Simulation summary

r2SCAN+rVV10 predicts that polar orthorhombic (Pca21) Hf0.5Zr0.5O2 with Y on 6.25% of the cation sites, Gd on 6.25% of the cation sites and compensating vacancies on 3.12% of the O sites (stress-free, one quasi-random Hf14Zr14Y2Gd2O62 cell) has an effective coordination of Gd atoms of 6.8, an average bond length of Gd of 2.316 Å, an effective coordination of O atoms of 3.3 and an average bond length of O of 2.145 Å.
r2SCAN+rVV10 predicts that P21/c-phase HfO$_{2}$ with 12.5% of cation sites Gd, 6.25% of cation sites Si and 3.12% of O sites vacant to compensate charge (fully relaxed, single Hf$_{26}$Gd$_{4}$Si$_{2}$O$_{62}$ SQS) has an effective coordination of Gd atoms of 6.6, an average bond length of Gd of 2.294 Å, an effective coordination of Hf atoms of 6.3, an average bond length of Hf of 2.113 Å, an effective coordination of Si atoms of 4.0 and an average bond length of Si of 1.656 Å.
r2SCAN+rVV10 gives Gd-doped monoclinic ZrO$_{2}$ (P21/c) with Gd on 6.25% of cation sites and charge-compensating vacancies on 1.56% of O sites (coherent with the (001) plane of the polar phase at -2% biaxial strain, in its own most stable orientation, one SQS supercell (Zr$_{30}$Gd$_{2}$O$_{63}$)) an effective coordination of Gd atoms of 6.7, an average bond length of Gd of 2.275 Å, an effective coordination of Zr atoms of 6.5, an average bond length of Zr of 2.119 Å, an effective coordination of O atoms of 3.3 and an average bond length of O of 2.125 Å.
r2SCAN+rVV10 gives non-polar orthorhombic (Pbcn) HfO2 with Gd on 6.25% of the cation sites, Sc on 6.25% of the cation sites and compensating vacancies on 3.12% of the O sites (stress-free, one quasi-random Hf28Gd2Sc2O62 cell) an effective coordination of Gd atoms of 5.6, an average bond length of Gd of 2.273 Å, an effective coordination of Hf atoms of 5.7, an average bond length of Hf of 2.078 Å, an effective coordination of Sc atoms of 4.9 and an average bond length of Sc of 2.056 Å.
r2SCAN+rVV10 gives ZrO$_{2}$:Gd,F (antipolar Pbca, Gd = 6.25% of cations, F = 3.12% of anions) (fully relaxed, single Zr$_{30}$Gd$_{2}$O$_{62}$F$_{2}$ SQS) an effective coordination of Gd atoms of 7.0, an average bond length of Gd of 2.284 Å, an effective coordination of Zr atoms of 6.8, an average bond length of Zr of 2.151 Å, an effective coordination of O atoms of 3.4 and an average bond length of O of 2.153 Å.
r2SCAN+rVV10 gives gadolinium and niobium co-doped o-HfO$_{2}$ (Pbcn), dopant contents 3.12% Gd and 3.12% Nb of cation sites (fully relaxed, single Hf$_{30}$GdNbO$_{64}$ SQS) an effective coordination of Gd atoms of 5.8, an average bond length of Gd of 2.257 Å, an effective coordination of Hf atoms of 5.8, an average bond length of Hf of 2.080 Å, an effective coordination of Nb atoms of 5.6 and an average bond length of Nb of 1.987 Å.
r2SCAN+rVV10 predicts that tetragonal (P42/nmc) HfO$_{2}$:Gd with Gd at a cation-site fraction of 6.25% and compensating V_O at an O-site fraction of 1.56% (coherent with the (001) plane of the polar phase at -3% biaxial strain, in its own most stable orientation, one SQS supercell (Hf$_{30}$Gd$_{2}$O$_{63}$)) has an effective coordination of Gd atoms of 7.7, an average bond length of Gd of 2.320 Å, an effective coordination of Hf atoms of 6.7, an average bond length of Hf of 2.123 Å, an effective coordination of O atoms of 3.4 and an average bond length of O of 2.133 Å.
r2SCAN+rVV10 predicts that tetragonal (P42/nmc) ZrO$_{2}$:Gd with Gd at a cation-site fraction of 12.5% and compensating V_O at an O-site fraction of 3.12% (coherent with the (001) plane of the polar phase at -2% biaxial strain, in its own most stable orientation, one SQS supercell (Zr$_{28}$Gd$_{4}$O$_{62}$)) has an effective coordination of Gd atoms of 7.8, an average bond length of Gd of 2.352 Å, an effective coordination of Zr atoms of 6.7, an average bond length of Zr of 2.148 Å, an effective coordination of O atoms of 3.5 and an average bond length of O of 2.167 Å.